Calculated properties

r2SCAN+rVV10 predicts that NiPt$_3$Te$_8$ in #12 has a depth of the monolayer conduction band minimum below the vacuum level of 4.46 eV, a layer height h from lowest to highest nucleus of 2.85 Å, an interlayer spacing in the crystal of 5.28 Å and a shortest interatomic distance between layers of 3.43 Å.

r2SCAN+rVV10 gives Sb$_2$OTe$_2$ in #12 a depth of the monolayer conduction band minimum below the vacuum level of 3.71 eV, a layer height h from lowest to highest nucleus of 4.01 Å, an interlayer spacing in the crystal of 5.85 Å and a shortest interatomic distance between layers of 3.70 Å.

r2SCAN+rVV10 gives ThS$_3$ in #11 a depth of the monolayer conduction band minimum below the vacuum level of 4.06 eV, a layer height h from lowest to highest nucleus of 6.17 Å, an interlayer spacing in the crystal of 9.01 Å and a shortest interatomic distance between layers of 3.65 Å.

r2SCAN+rVV10 predicts that ThS$_2$Cl$_2$ in #12 has a depth of the monolayer conduction band minimum below the vacuum level of 3.77 eV, a layer height h from lowest to highest nucleus of 4.15 Å, an interlayer spacing in the crystal of 6.21 Å and a shortest interatomic distance between layers of 3.42 Å.

r2SCAN+rVV10 predicts that Zn$_2$P$_2$Se$_6$ in #12 has a depth of the monolayer conduction band minimum below the vacuum level of 3.90 eV, a layer height h from lowest to highest nucleus of 3.35 Å, a relaxation strain of the exfoliated layer of 0.0 %, an interlayer spacing in the crystal of 6.74 Å and a shortest interatomic distance between layers of 3.96 Å.

r2SCAN+U+rVV10 gives CaCo$_2$Cl$_6$ in #12 a depth of the monolayer conduction band minimum below the vacuum level of 4.35 eV, a layer height h from lowest to highest nucleus of 7.77 Å, an interlayer spacing in the crystal of 9.88 Å and a shortest interatomic distance between layers of 3.54 Å.

r2SCAN+rVV10 predicts that GaSbS$_3$ in #62 has a depth of the monolayer conduction band minimum below the vacuum level of 3.72 eV, a layer height h from lowest to highest nucleus of 4.69 Å, an interlayer spacing in the crystal of 6.51 Å and a shortest interatomic distance between layers of 3.51 Å.

r2SCAN+rVV10 predicts that ScTeI in #59 has a depth of the monolayer conduction band minimum below the vacuum level of 4.40 eV, a layer height h from lowest to highest nucleus of 6.33 Å, an interlayer spacing in the crystal of 8.49 Å and a shortest interatomic distance between layers of 4.19 Å.

r2SCAN+rVV10 predicts that GeVTe$_3$ in #148 has a depth of the monolayer conduction band minimum below the vacuum level of 4.98 eV, a layer height h from lowest to highest nucleus of 3.54 Å, an interlayer spacing in the crystal of 6.81 Å and a shortest interatomic distance between layers of 3.97 Å.

r2SCAN+U+rVV10 gives NiO$_2$ in #194 a depth of the monolayer conduction band minimum below the vacuum level of 6.96 eV, a layer height h from lowest to highest nucleus of 1.89 Å, a relaxation strain of the exfoliated layer of 0.0 %, an interlayer spacing in the crystal of 4.82 Å and a shortest interatomic distance between layers of 2.93 Å.

r2SCAN+rVV10 predicts that SnGeS$_4$ in #12 has a depth of the monolayer conduction band minimum below the vacuum level of 5.56 eV, a layer height h from lowest to highest nucleus of 2.88 Å, an interlayer spacing in the crystal of 5.92 Å and a shortest interatomic distance between layers of 3.63 Å.

r2SCAN+rVV10 gives InSbO$_3$ in #148 a depth of the monolayer conduction band minimum below the vacuum level of 1.99 eV, a layer height h from lowest to highest nucleus of 4.21 Å, a relaxation strain of the exfoliated layer of -0.2 %, an interlayer spacing in the crystal of 6.67 Å and a shortest interatomic distance between layers of 3.85 Å.

r2SCAN+rVV10 gives Bi$_2$Ge$_2$Te$_5$ in #164 a depth of the monolayer conduction band minimum below the vacuum level of 4.17 eV, a layer height h from lowest to highest nucleus of 14.44 Å, a relaxation strain of the exfoliated layer of -0.2 %, an interlayer spacing in the crystal of 17.43 Å and a shortest interatomic distance between layers of 3.91 Å.

r2SCAN+U+rVV10 predicts that V$_2$Te$_2$O$_7$F$_2$ in #2 has a depth of the monolayer conduction band minimum below the vacuum level of 3.76 eV, a single-layer total magnetization of 2 μB per formula unit, a layer height h from lowest to highest nucleus of 4.42 Å, an interlayer spacing in the crystal of 4.77 Å and a shortest interatomic distance between layers of 2.71 Å.

r2SCAN+rVV10 gives AgSbI in #2 a depth of the monolayer conduction band minimum below the vacuum level of 4.86 eV, a layer height h from lowest to highest nucleus of 4.07 Å, an interlayer spacing in the crystal of 6.21 Å and a shortest interatomic distance between layers of 3.92 Å.

r2SCAN+rVV10 predicts that VS$_2$ in #194 has a depth of the monolayer conduction band minimum below the vacuum level of 5.63 eV, a single-layer total magnetization of 1 μB per formula unit, a layer height h from lowest to highest nucleus of 2.86 Å, a relaxation strain of the exfoliated layer of 0.0 %, an interlayer spacing in the crystal of 6.40 Å and a shortest interatomic distance between layers of 3.55 Å.